At the optB88-vdW//rev-vdW-DF2 level, Mo((CH3)3CN)2(N(CH3)2)2 adsorbed on Mo(110) (remark: the same calculation in rev-vdW-DF2 missed its lab check) shows an E_ads (negative if bound) of -4.69 eV and an energy of formation from Mo(s), CH4(g), NH3(g) and H2(g) of 5.44 eV.

According to r²SCAN+rVV10, (Al, F) co-substituted perovskite SrHfO3 (1 Al on Hf sites and 1 F on O sites per 8 formula units) (relaxed to zero stress, lowest-energy configuration sampled, SG P1) (remark: not checked against measurements) has a normalized projection of the VBM onto O atoms of 0.96, a Hf contribution to the conduction band minimum of 0.81, a Sr contribution to the conduction band minimum of 0.12 and an O contribution to the conduction band minimum of 0.07.

According to ωB97M-V//ωB97X-D3(BJ), the gas-phase oxidative addition RhCp + Si2H6 → Rh(SiH3)2Cp has a κ_Eckart at 100 °C for the highest TS on the triplet path of 1, a κ_Eckart at 200 °C for the highest TS on the triplet path of 1, a κ_Eckart at 300 °C for the highest TS on the triplet path of 1 and a κ_Eckart at 400 °C for the highest TS on the triplet path of 1.

At the r²SCAN+rVV10 level, an unsupported (110) nanosheet comprising 10 cationic layers of m-Hf0.5Zr0.5O2 (P21/c) (alternating Hf and Zr planes, bare surfaces) (remark: not checked against measurements; the k-mesh can miss a band edge) shows a χ (from bulk CBM, face with higher E_vac) of 1.86 eV and an E_ea relative to the bulk conduction-band edge (face with the lower vacuum energy) of 1.78 eV.

At the ωB97M-V//r²SCAN+rVV10 level, the reaction O-H* + HfCl4 → O-HfCl3* + HCl at a full inhibitor layer of ethanol (bound by EtOH + OH* → C2H5O* + H2O; 4.1 per nm²), less one molecule per cell, on amorphous TiO2 surface bearing 4.1 OH groups per nm² (surface cell area 1.46 nm²) (remark: not checked against measurements; from a constrained structure, not a true saddle; one patch of a glass that a learned potential made; the products lie above the transition state) shows an apparent activation energy relative to the separated reactants of -1.20 eV and a ΔE_TS, inhibited minus uninhibited surface, each at its best site of 0.24 eV.

At the harmonic transition-state theory on RPBE//rev-vdW-DF2 level, the reaction Pt(MeCp)* + H* → Pt* + MeCpH* on Pt(111) (MeCpH: 1-methylcyclopentadiene) shows a log10 of the forward reaction rate per site in s⁻¹ at unit coverages and 200 °C of -10.0, a log10 of the forward reaction rate per site in s⁻¹ at unit coverages and 300 °C of -6.3, a log10 of the forward reaction rate per site in s⁻¹ at unit coverages and 400 °C of -3.8 and a log10 of the reverse rate constant in s⁻¹ at 300 °C, per site at unit coverages of 5.0.

According to ωB97X-D3(BJ), gaseous TiEt⁻ (triplet, anion of: ethyltitanium) has a zero-point vibrational energy (ZPVE) of 1.679 eV, a min. harmonic vib. freq. of 132 1/cm and an ω_max (harmonic) of 3068 1/cm.

According to HSE06-D3(BJ)//r²SCAN+rVV10, the reaction N-H* + GeCl4 → N-GeCl3* + HCl on amorphous Si3N4 with 4.3 NH2 and 4.3 NH per nm² (1.16 nm² cell) (remark: r2SCAN+rVV10 missed its lab check on barriers; includes a surface proton's move; its edge-sharing tetrahedra may be unusually reactive; one patch of a glass that a learned potential made; the slab has a lower form) has an E_TS − E_IS, with the adsorbed state as initial state (IS) of 0.80 eV.

At the LAK on r²SCAN geometries level, an O atom (neighbours Ga at 1.84 Å (which has 3 O), Ga at 1.92 Å (5 O), Zn at 2.12 Å (4 O), In at 2.58 Å (6 O); 3.24 Å from the defect) at an O vacancy (charge +1; the missing O was bonded to 2 Ga and 1 Zn; nearest metals Ga at 1.9 Å, Ga at 1.9 Å, Zn at 2.8 Å, Ga at 3.2 Å and Ga at 3.3 Å) in amorphous oxide with a metal composition of In:Ga:Zn = 1:3:2 (remark: not checked against measurements; a learned potential made the glass; this form is never the stable one in HSE06) shows an isotropic hyperfine interaction constant of the ¹⁷O nucleus of -27.7 MHz, a ¹⁷O hyperfine principal value (smallest in magnitude) of -12.3 MHz, a ¹⁷O hyperfine principal value (intermediate in magnitude) of -12.6 MHz and a largest-magnitude principal value of the ¹⁷O hyperfine tensor of -58.3 MHz.

At the r²SCAN level, the vacancy-F pair (Vac_{Si}–F_{O}) in quartz (SiO2) (P3_221, No. 154) (charge -1, C1 symmetry, local vibrational mode: the 2nd highest of 2, mainly a stretch of Si-F, in a phonon gap) (remark: its lab check passed, but had no case like this) shows a harmonic frequency of 955 1/cm and an ω_harm (²⁸Si → ³⁰Si at one Si 1.57 Å from defect F) of 942 1/cm.

According to r²SCAN + T-matrix and Boltzmann transport, a Sc-on-Zn substitution (Sc_{Zn}) in B4 ZnO (charge state +1, free-carrier scattering neglected, directionally averaged) (remark: this method missed its lab check on dopants that give free carriers; the defect's scattering is probably a little low) has a lattice thermal conductivity (LTC) with 1 × 10^17 defects/cm^3 at T = 300 K of 48.1 W m-1 K-1, a κ_lat(300 K) at a defect concentration of 1×10¹⁸ cm⁻³ of 48.0 W m-1 K-1, a κ_L at 300 K with 1 × 10¹⁹ defects/cm³ of 47.1 W m-1 K-1, a k_ph (300 K, defect conc. 1e20 cm⁻³) of 41.1 W m-1 K-1 and a lattice thermal conductivity (LTC) with 1 × 10^21 defects/cm^3 at T = 300 K of 23.9 W m-1 K-1.

At the r²SCAN + Boltzmann transport with a constant mean free path level, Sn2La (Cmmm, No. 65) (relaxed using the r2SCAN functional, a the shortest axis and b the longest) (remark: not checked against measurements) shows an orbital MR (B ⊥ I, Bλ = 100 T nm, three-axis average) of 2.8 %, an orbital MR (B ⊥ I, Bλ = 1000 T nm, three-axis average) of 54 %, an orbital magnetoresistance with field parallel to current (average of three axes, B times mean free path = 100 T nm) of 1.3 % and an orbital magnetoresistance with field parallel to current (average of three axes, B times mean free path = 1000 T nm) of 17 %.

According to HSE06, non-defect O atom near the interface of a-In3GaZn2O8 with an a-Al2O3 overlayer (2.1 Å into the amorphous Al2O3 from interface 2, total charge +1, reaction: O-H → H on another O, sought towards the channel's middle) (remark: one path at one site in one model; an end point may not be fully relaxed; not checked against measurements) has a barrier for the forward reaction of 0.83 eV, a reverse barrier of 0.25 eV and a reaction energy of 0.57 eV.

According to B3LYP-D4/C-PCM with no outer waters, aqueous [Ga(C4H4O6)(H2O)4]⁺ (octahedral, singlet, ligand bound by 1 alcohol O and 1 carboxyl O, protonated at alcohol O and carboxyl O; ligand, in any protonation state: L-tartrate) has a bond length from Ga to the ligand's alcohol O of 1.882 Å, a r(Ga–O_carboxyl) of 1.958 Å, a shortest Ga–OH2 bond length of 2.030 Å and a longest Ga–O(H2O) bond of 2.062 Å.

At the ωB97M-V//r²SCAN+rVV10 level, SiH(NMe2)3 adsorbed on Si(100)-(2×1), with one OH and one H on each dimer, and every OH on the same side of the row (coverage 0.85 per nm², intact) (remark: not checked against measurements) shows an adsorption energy E_ads (negative = exothermic) of -0.83 eV.

According to HISS, an O vacancy near the interface of amorphous SiO2 on amorphous InGaZnO4 (model 2) (1.8 Å into the amorphous SiO2 from interface 2, at a site bonded to 1 In + 1 Si, Fermi level at the VBM of amorphous InGaZnO4, against O2 molecules) (remark: one site in one model; not converged with the cell's size; not checked against measurements) has a ΔE_f, charge state +2 of -1.92 eV.

At the r²SCAN+rVV10//rev-vdW-DF2 level, Al(CH3)/Al3Ti(110) (Al-terminated) (remark: the same calculation in rev-vdW-DF2 missed its lab check) shows a formation energy (reference species: Al(s), CH4(g), H2(g)) of 0.00 eV.

At the r²SCAN+rVV10 level, the reaction Al* + SiF4(g) → [1 Si in Al's place, with 1 F adsorbed]* + AlF3(g) at a top Al atom (originally bonded to 3 O) on pristine amorphous Al2O3 surface (1.11 nm² supercell) (remark: not checked against measurements; one patch of a glass that a learned potential made) shows an energy of reaction for the conversion of -0.34 eV.

According to LAK with a full core hole on r²SCAN geometries, an O atom (neighbours Ga at 1.85 Å (which has 4 O), Zn at 1.99 Å (4 O), In at 2.07 Å (5 O)) in low-density amorphous structure of InGaZnO4 at 4.75 grams per cubic centimetre (pristine, quenched model 4, 1 eV broadening, energies calibrated against the measured ZnO peak) (remark: not checked against measurements; a learned potential made the glass) has a cross section at the 1st of 3 maxima in the O K-edge NEXAFS spectrum of 0.91 Mb, an O K-edge XAS peak cross-section (peak 2 of 3) of 0.74 Mb and an oxygen K-edge X-ray absorption cross section at peak 3 of 3 of 0.74 Mb.

According to optB88-vdW//rev-vdW-DF2, the reaction Ti(N(CH3)2)3Cp(g) + 1/2 [Al(N(CH3)2)3]2(g) + 15/2 H2(g) → TiAl(s) + 3 HN(CH3)2(g) + 3 CH3NCH2(g) + 5 CH4(g) (remark: this method missed its lab check, putting depositions too far uphill) has an E_elec(products) − E_elec(reactants) of 1.29 eV, a ΔG at 200 °C with each gas at 1 bar of -0.35 eV, a ΔG at 300 °C with each gas at 1 bar of -0.86 eV and a ΔG at 400 °C with each gas at 1 bar of -1.34 eV.

At the RPBE//rev-vdW-DF2 level, the Al(CH3)2ClF* + IrF5* → Ir(CH3)F5* + Al(CH3)ClF* step on the (110) surface of IrAl with mixed Al/Ir termination (remark: this method puts whole depositions too far uphill) shows an energy of reaction with all species adsorbed separately of -0.02 eV.

According to PBEsol (partly with r²SCAN force constants) + T-matrix, a P-on-N substitution (P_{N}) in alpha-GaN (neutral charge state) (remark: not checked against measurements) has a resonance frequency for phonon scattering of 3.7 THz.

At the transition-state theory on rev-vdW-DF2//r²SCAN+rVV10 level, HfCl4 adsorbed on a full inhibitor layer of methanethiol (bound by MeSH → CH3S* + ½ H2; 6.1 per nm²), less one molecule per cell, on bare Cu(111) surface (surface cell area 1.48 nm², p = 10 Pa) (remark: not checked against measurements; the inhibitors move aside, over an unknown barrier; with estimated vibrations) shows a log10 of the fractional coverage of physisorbed or chemisorbed intact molecules in equilibrium with the gas at 250 °C, not counting reactions of 0.0.

At the HSE06+rVV10 on r²SCAN+rVV10 geometries level, single Sb atom on freestanding monolayer h-BN with one B vacancy (remark: not checked against measurements; the top is a crossing of two electronic states; leaving the opening costs more) shows an activation energy for penetration of the sheet from the site where it lands of 6.55 eV.

According to LAK on r²SCAN geometries, an O atom (bonded to 4 In; 3.27 Å from the defect) at an O vacancy holding one H (charge +1; as H on metal; the missing O was bonded to 2 In and 1 Ga; nearest metals In at 2.0 Å, In at 2.2 Å, Ga at 2.9 Å, In at 3.3 Å and In at 3.9 Å) in amorphous oxide with a metal composition of In:Ga:Zn = 4:1:1 (remark: such values missed their lab check; a learned potential made the glass; includes a lasting rearrangement of the glass) has a ¹⁷O quadrupolar coupling constant C_Q of 2.40 MHz.

According to HSE06-D3(BJ)//r²SCAN+rVV10 with a CCSD(T) cluster correction, the etch step (*Ge)2(*GeH)Ge(OH) + HCl(g) → (*Ge)2(*GeH)GeCl + H2O(g) (HCl replacing OH) on OH/H-terminated Ge(100)-(2×1) (one of each per dimer, all OH on one side of the row) (at the Ge that starts bonded to O at 1.80, Ge at 2.44, Ge at 2.45 and Ge at 2.52 Å, whose 1.80 Å bond breaks, 1.28 nm² cell) (remark: r2SCAN+rVV10 missed its lab check on barriers; a higher saddle may lie on the way; the saddle covers only a later part of the step; the saddle covers only part of the step) has a reverse activation energy relative to the adsorbed products of 0.79 eV.

According to r²SCAN+rVV10 with PBEsol's Born charges and ε∞, rutile-phase TiO2 with 1 substitutional Sn on the Ti sublattice per 8-formula-unit supercell (coherent (101) epitaxy on SnO2, film symmetry P1, undistorted rutile basis, one domain at 0 K with the strain frozen) (remark: this method missed its lab check; for one orientation of the dopants; the cell is polar, so this may be a frozen ferroelectric's response; undoped rutile TiO2 comes out much too soft) has a lowest principal static k-value of 77.0, a middle principal value of the diagonalised static permittivity tensor of 96.7 and a max. principal static k-value of 136.

At the r²SCAN level, an In atom (bonded to 6 O; 2.92 Å from the defect) at interstitial H (charge -1; as H on metal; nearest metals Zn at 1.6 Å, Zn at 1.9 Å, In at 2.9 Å, Zn at 3.0 Å and Zn at 3.0 Å) in a-In-Zn-O (cation ratio In:Zn = 1:3) (remark: not checked against measurements; a learned potential made the glass; usually not the lowest form at this charge; without the cell's charged background, about 0.2 eV higher per unit of positive charge; with the core hole its sign may differ) shows an initial-state contribution to the In 1s binding energy shift from the average over In atoms in the defect-free film of 0.10 eV and an initial-state contribution to the In 1s binding energy shift, referenced to the same atom with no defect present of -0.18 eV.

According to r²SCAN+rVV10, the reaction Si-O + H2O → Si-OH + H-O of one molecule with one Si-O bond in MgSiO3 in non-crystalline form (at one 1.61 Å bond picked as typical, with the attacked Si bonded to 4 O, and the leaving O to 1 Si and 3 Mg at angles of 82°, 99° and 113° to the bond, before the molecule comes) (remark: a learned potential made the glass) has a Bader effective charge of the Si being attacked of 3.22 e and a Bader charge on the leaving O atom of -1.63 e.

At the LAK level, SrPdCd2 (Cmcm) (r2SCAN structure, axes a < c < b) shows a ballistic conductance per unit area across the (001) plane of 0.574 ×10¹⁵ S/m², a ballistic conductance per unit area across the (100) plane of 0.487 ×10¹⁵ S/m², a ballistic conductance per unit area across the (010) plane of 0.325 ×10¹⁵ S/m², a ballistic conductance per unit area across the (110) plane of 0.488 ×10¹⁵ S/m², a ballistic conductance per unit area across the (101) plane of 0.528 ×10¹⁵ S/m² and a ballistic conductance per unit area across the (011) plane of 0.513 ×10¹⁵ S/m².

At the rev-vdW-DF2 level, the decomposition of surface-bound CH2OH to surface-bound HCHO and hydrogen adatom on Co(0001) shows an oxygen-hydrogen distance in the activated complex (bond being broken) of 1.35 Å, a magnitude of the TS imaginary frequency with the slab atoms held fixed of 1319 1/cm, a q_ads(TS), net Bader charge of -0.50 e and a ZPE correction to the forward barrier of -0.21 eV.

At the ωB97M-V//ωB97X-D3(BJ) level, gaseous COBr2 (name: carbonyl bromide) shows a ΔE for relaxation of the cation from the neutral geometry to a weakly bound fragment complex of -0.51 eV and an anion relaxation energy (E_relaxed − E_neutral geometry) of -1.76 eV.